First-principles data

crystal; space group; case; method; result
sodium lithium antimonide (NaLi2Sb); Fm-3m; -; the study of doping limits (r2SCAN+rVV10, against HSE06's band edges); "p-type pinning energy relative to the VBM -0.91 eV; n-type doping limit below the CBM 0.18 eV"
Cr4B3N; Cmcm; -; r2SCAN; "maximum local moment m_max 2.24 μB; saturation magnetization 0.29 T; magnitude of the spin polarization at the Fermi level 19 %"
Li2Pd2Cu intermetallic; I4/mmm; -; r2SCAN; "shear modulus G 31 GPa; elastic modulus 81 GPa"
lutetium copper oxide (Lu2Cu2O5); Pna21; -; r2SCAN+U+rVV10; total magnetic moment per atom 0.0 Bohr magnetons per atom
ZrNi4Si2; P42/mnm; (221) surface, no spin; r2SCAN; surface energy σ 2.2 J m⁻²
lead tin telluride (Pb7SnTe8); P-1; -; r2SCAN+rVV10; total magnetic moment per atom 0.0 Bohr magnetons per atom
CaGe2O5; Pbam; -; r2SCAN; bulk modulus B 167 GPa
cesium gallium selenide (CsGaSe2); C2/c; Zn_Ga; r2SCAN, against HSE06's band edges; "acceptor transition level relative to the valence band maximum 1.08 eV; ionization energy of the deepest defect level, measured from the nearer band edge 1.08 eV"